Computed values

ordered In$_{0.75}$Al$_{0.25}$Sb$_{0.75}$As$_{0.25}$ [Pmmm, no. 47], ε_[100] = -0.8%, uniaxial; PBE; lattice constant a 4.017 Å; lattice constant b 5.878 Å; lattice constant c 8.932 Å; density 6.392 g/cm³; mean distance to the nearest neighbour 2.866 Å; shortest distance from Al to its first shell of neighbours 2.840 Å